* K3Na(SeS)(CO3) in P3: r2SCAN shear modulus μ 10 GPa, modulus of elasticity in tension 27 GPa
* SrLa3SbSe4 in Cmc2_1: r2SCAN magnetization M 0.00 μB per atom
* Ca5Fe6O14 in Cm: r2SCAN stabilization energy of the most stable spin configuration found, collinear or not, relative to the trial's own configuration 11.6 meV per magnetic atom, non-collinear energy gain ΔE at fixed cell and atomic positions 12.1 meV per magnetic atom, angle between the closest noncollinear magnetic moments 127 degrees, energy gain of noncollinear order over the lowest collinear state 10.3 meV per magnetic atom, noncoplanar stabilization energy relative to the most stable coplanar or collinear spin configuration 0.0 meV per magnetic atom, ΔE = E(FM) − E(lowest order, noncollinear included) 240 meV per magnetic atom
* Mn5PtAs2 in P4/nmm: r2SCAN+rVV10 magnetization M 0.43 μB per atom
* ZrWMoO7 in P-1: r2SCAN+rVV10 magnetization M 0.00 μB per atom
* Cr2Se2IBr in Imm2, (110) surface: r2SCAN+rVV10 specific surface energy 0.37 J m-2
* rock-salt ThN in Fm-3m: r2SCAN lowest plasma frequency ω_p along any direction 6.70 eV, ħω_p (largest principal component) 6.70 eV, intraband plasma frequency for a-axis polarisation 6.70 eV, b-axis plasma frequency 6.70 eV, ω_p,c 6.70 eV, root-mean-square band velocity at E_F 7.54 10⁵ m/s
* ZrTiCr2Mn2 in Imm2: r2SCAN magnetization M 0.02 μB per atom